First-principles data

Task: estimate the PBEsol result for GaInB$_2$As$_4$ (space group Cm, no. 8) (at 2.5 GPa).
Answer: median of the optical transition energies 3.596 eV

Task: estimate the EV93 result for Ca3CdO4 (space group Pmmm).
Answer: median of the optical transition energies 8.414 eV

Q: What does r2SCAN give for 4H-SnS2 (space group P63mc) (-1% uniaxial strain along [11-20])?
A: The median of the optical transition energies is 6.003 eV.

Q: What does mBJ give for SrAg2SnS3Se (space group P1)?
A: The median of the optical transition energies is 5.924 eV.

Q: What does r2SCAN give for PdGeS (space group Pca21)?
A: The median of the optical transition energies is 2.379 eV.

Task: estimate the PBEsol result for WTeO6 (space group P-3).
Answer: median of the optical transition energies 4.442 eV and energy per atom referenced to the R$\bar{3}$ atomic arrangement -6.051 meV atom⁻¹

Q: What does r2SCAN give for InAgTe$_2$ (space group Pna2$_1$, no. 33)?
A: The median of the optical transition energies is 3.885 eV.

Task: estimate the r2SCAN result for BiLaO$_2$Te (space group P2$_1$/m, no. 11).
Answer: median of the optical transition energies 4.516 eV

Task: estimate the LDA result for chalcopyrite CdGeP$_2$ (+2.4% biaxial strain in the (110) plane).
Answer: median of the optical transition energies 3.193 eV

Task: estimate the r2SCAN result for NbKO$_3$ (space group Pm$\bar{3}$m, no. 221) (-0.5% uniaxial strain along [001]).
Answer: median of the optical transition energies 5.538 eV, energy difference ΔE with respect to the unstrained lattice 0.466 meV atom⁻¹ and uniaxial stress σ (positive in tension) -2.051 GPa

Task: estimate the HLE17 result for Zn$_4$RhY (space group F$\bar{4}$3m, no. 216).
Answer: median of the optical transition energies 1.563 eV

Q: What does rSCAN give for Ba2OTe (space group P4/nmm)?
A: The median of the optical transition energies is 5.801 eV.

Q: What does PBEsol give for Cs$_3$SF (space group Pm$\bar{3}$m, no. 221) (on the lattice of Rb3SF)?
A: The median of the optical transition energies is 6.524 eV.

Q: What does r2SCAN give for AgCs$_2$SbF$_6$ (space group Fm$\bar{3}$m, no. 225)?
A: The median of the optical transition energies is 9.557 eV.

Task: estimate the Hartree-Fock result for In$_2$CuNaSe$_4$ (space group Aem2, no. 39).
Answer: median of the optical transition energies 11.97 eV

Q: What does mTASK give for BiRhSe (space group P2$_1$3, no. 198)?
A: The median of the optical transition energies is 2.424 eV.

Task: estimate the GAM result for As2 Cs1 Mg3 P1 Zn1 (space group Pmm2, no. 25) (-1.5% (010) biaxial strain).
Answer: median of the optical transition energies 3.874 eV, energy difference ΔE with respect to the unstrained lattice 2.926 meV atom⁻¹ and average in-plane normal stress (+ tensile, − compressive) -1.116 GPa

Q: What does r2SCAN give for IrAsTe (space group Pca2$_1$, no. 29) (-1.5% uniaxial strain along [010])?
A: The median of the optical transition energies is 3.769 eV, the energy difference ΔE with respect to the unstrained lattice is 4.289 meV atom⁻¹ and the uniaxial stress σ (positive in tension) is -4.608 GPa.

Q: What does r2SCAN give for MoSr$_3$O$_6$ (space group C2/m, no. 12) (at 10 GPa)?
A: The median of the optical transition energies is 8.124 eV.

Task: estimate the rev-vdW-DF2 result for SbNO2F6 (space group Cmmm) (at 8 GPa).
Answer: median of the optical transition energies 9.601 eV

Task: estimate the LDA result for SbSeBr (space group P3m1, no. 156).
Answer: median of the optical transition energies 3.391 eV

Q: What does TASK give for SiC2N4 (space group Pn-3m) (+3.6% biaxial strain in the (111) plane, other dimensions held)?
A: The median of the optical transition energies is 7.391 eV.

Task: estimate the rev-vdW-DF2 result for BS (space group P$\bar{3}$m1, no. 164).
Answer: median of the optical transition energies 6.881 eV

Q: What does rev-vdW-DF2 give for HfS3Se3TiZr (space group Cm, no. 8)?
A: The median of the optical transition energies is 1.948 eV.

Q: What does r2SCAN give for TaAgO$_3$ (space group C2/m, no. 12)?
A: The median of the optical transition energies is 7.426 eV.

Q: What does G0W0+BSE give for BiCd$_2$SbO$_6$ (space group R$\bar{3}$, no. 148)?
A: The median of the optical transition energies is 6.128 eV.

Task: estimate the r2SCAN result for PbNa$_2$SiSe$_4$ (space group I$\bar{4}$2m, no. 121).
Answer: median of the optical transition energies 4.870 eV

Q: What does HLE17 give for HfSn$_3$S$_3$Se$_5$ (space group P3m1, no. 156) (+1% biaxial strain in the (0001) plane)?
A: The median of the optical transition energies is 4.545 eV.

Q: What does PBEsol give for Zn$_3$CdO$_4$ (space group R$\bar{3}$m, no. 166) (-1% biaxial strain in the (0001) plane)?
A: The median of the optical transition energies is 6.467 eV, the energy difference ΔE with respect to the unstrained lattice is 1.993 meV atom⁻¹ and the average in-plane normal stress (+ tensile, − compressive) is -2.845 GPa.

Q: What does r2SCAN give for Al$_2$SrO$_4$ (space group P2$_1$, no. 4) (-1% biaxial strain in the (010) plane)?
A: The median of the optical transition energies is 11.86 eV, the energy difference ΔE with respect to the unstrained lattice is 1.581 meV atom⁻¹ and the average in-plane normal stress (+ tensile, − compressive) is -1.621 GPa.

Q: What does rev-vdW-DF2 give for ZnSeO$_4$ (space group I4$_1$/a, no. 88) (+0.75% uniaxial strain along [100])?
A: The median of the optical transition energies is 8.275 eV.

Q: What does r2SCAN give for Cu$_2$SiSe$_3$ (space group Cc, no. 9)?
A: The median of the optical transition energies is 3.871 eV.